Simulation summary

compound & space group & method & mass density [g/cc] & energy relative to competing phases [meV/atom] \\
\hline
Au2O(SeO3)2 & Pba2 & rev-vdW-DF2 & 6.79 & 6 \\